Calculated properties

formula & theory & height of As relative to the top atomic plane of the clean surface [angstrom] & off-site displacement of As [angstrom] & shortest As–Cu distance [angstrom] & partial charge on As from Bader analysis [e] & maximum relaxation distance of any host atom [angstrom] \\
\hline
As_Cu in Cu(111) (site depth 2.1 Å) & rev-vdW-DF2 & -2.07 & 0.02 & 2.58 & -0.21 & 0.11 \\